- Y2HfRh2 [P4/mbm]: r²SCAN states at Fermi level with spin-orbit coupling 0.74 per eV per atom, cohesive energy with spin-orbit coupling 5.63 eV/atom
- Mg2WIr5B2 [P4/mbm]: r²SCAN states at Fermi level with spin-orbit coupling 0.18 per eV per atom, cohesive energy with spin-orbit coupling 5.98 eV/atom
- Hf4C2Te [R-3m]: r²SCAN states at Fermi level with spin-orbit coupling 0.49 per eV per atom
- Ag2InSnS4 [Pmn2_1]: r2SCAN+rVV10 states at Fermi level with spin-orbit coupling 0.19 per eV per atom
- YMgIr [P-62m]: r²SCAN states at Fermi level with spin-orbit coupling 0.50 per eV per atom, cohesive energy with spin-orbit coupling 4.74 eV/atom
- Ta3WMo [P-1]: r²SCAN states at Fermi level with spin-orbit coupling 0.82 per eV per atom
- ErIrGe2 [Immm]: r²SCAN states at Fermi level with spin-orbit coupling 0.29 per eV per atom
- Pu2AsS [R-3m]: r²SCAN states at Fermi level with spin-orbit coupling 1.91 per eV per atom